crystal; symmetry; case; theory; result
Ga2Si2O7; P21/c; oxygen monovacancy; r2SCAN, against HSE06's band edges; "defect donor level below the conduction band edge 2.66 eV; deepest defect energy level (above the VBM or below the CBM, whichever is closer) 2.66 eV"
AgCu2PSe4 (001) surface; I-42m; -; r²SCAN; "r2SCAN-calculated hydrogen adsorption energy ΔE_H 0.26 eV; r2SCAN-calculated chlorine adsorption energy ΔE_Cl 0.02 eV; difference in adsorption energies (H minus Cl) at the r²SCAN level 0.23 eV"
Bi2TiO5; Cmc21; -; r2SCAN+D4; "volumetric mass density 7.29 g cm⁻³; ΔE vs. competing phases 19 meV/atom"
GeS2; I-42d; neutral sulfur monovacancy; r²SCAN; M_tot(with vacancy) − M_tot(pristine) 0.00 μ_B
Mg16Te8SeS7; I-4; -; HSEsol; cell volume per atom 27.4 Å3/atom
Ge2Te3; R-3m; -; optB86b-vdW; "volumetric mass density 6.47 g cm⁻³; ΔE vs. competing phases 46 meV/atom; total DOS at the Fermi energy 0.60 per eV per atom"
KNa2GdBr6; P21; -; r²SCAN; formation energy -1.98 eV/atom
Sr12LaLu23O48; Cm; -; r²SCAN; total magnetic moment per atom 0.00 μB/atom
GaSiO3; P21; -; HSE; computed direct band gap 1.66 eV
ZrTeSe; P3m1; -; HSE; total magnetic moment per atom 0.00 μB/atom
LaAuBi2; P4/nmm; -; rev-vdW-DF2; "volumetric mass density 11.26 g cm⁻³; ΔE vs. competing phases 34 meV/atom; total DOS at the Fermi energy 0.40 per eV per atom"
BiSb3Te3S3 (010) surface; Cm; -; r2SCAN+rVV10; surface energy σ 0.48 J m-2